DFT results

With r2SCAN+rVV10, we obtain for a short-circuited RuAl(110)/Hf₀.₅Zr₀.₅O₂(001)/RuAl(110) capacitor with a ferroelectric Pca2_1 film (8 cation planes thick, ordered alloy, CsCl-type RuAl strained to fit the film, abrupt single-domain model, polarization counted from cubic fluorite, with 1/2 O added and 1/2 H added for each outermost cation at its top interface, polarized away from the top interface, at the interface that the polarization points toward) (remark: not checked against measurements; the film reconstructed here) a density of atomic contacts across the interface between film-side Zr and electrode-side Al of 6.3 per nm², a min. contact length (film Zr to electrode Al) of 2.79 Å, an average Zr–Al contact length (Zr in the film, Al in the electrode) of 3.04 Å, a density of atomic contacts across the interface between film-side Hf and electrode-side Al of 6.3 per nm², a min. contact length (film Hf to electrode Al) of 2.82 Å and an average Hf–Al contact length (Hf in the film, Al in the electrode) of 3.18 Å.